Simulation summary

r²SCAN gives N on O's site in amorphous InGaZnO4 (charge -1, as a nitride ion, with N bonded to Zn at 1.94 Å, Ga at 1.97 Å, In at 2.12 Å, In at 2.26 Å) (remark: a learned potential made the glass) a highest harmonic wavenumber of the defect with the host atoms frozen of 658 cm-1 and a Bader charge of that N of -1.55 e.